With DFT (r2SCAN), we obtain for AuPd$_2$Tl in P4$_2$/mmc, tetragonal (6 GPa) an electronic DOS in a window of about ±0.4 eV centered on the Fermi energy of 0.336 states/eV per atom.

With DFT (r2SCAN), we obtain for Ge$_6$PbSi$_5$ in P3m1, trigonal (1.5 GPa) an electronic DOS in a window of about ±0.4 eV centered on the Fermi energy of 0.137 states/eV per atom.

Calculations on CoIn$_2$ in Fddd, orthorhombic with DFT (r2SCAN) yield an electronic DOS in a window of about ±0.4 eV centered on the Fermi energy of 0.864 states/eV per atom.

With DFT-LDA, we obtain for Cr$_2$Mo$_8$Ta in C2/m, monoclinic (lattice parameters set to TaW$_2$Mo$_8$ values) an electronic DOS in a window of about ±0.4 eV centered on the Fermi energy of 0.716 states/eV per atom.